Computed values

When the (10-1) surface of GeTeSe (P21/m) is calculated with r2SCAN+rVV10, the specific surface energy is 0.2 J/m^2.